[r2SCAN+rVV10] clean (100) surface of TiN, surface N atom (bonded to 5 Ti, and to Si of the adsorbate; level with the adsorbate-free surface's top heavy atom) beside intact adsorbed SiH3(NMe2), areal coverage of 0.86 per square nanometer: shortest N-Ti bond distance = 2.13 Å, longest N–Ti bond length = 2.25 Å, d(N–Si_ads) = 1.75 Å